r²SCAN predicts that a (01-12) slab of LuBi3O6 (R3, No. 146) has a specific surface energy of 0.41 J m⁻².

r²SCAN predicts that a (111) slab of SrHg3Ti4O12 (Im-3, No. 204) has a specific surface energy of 1.16 J m⁻².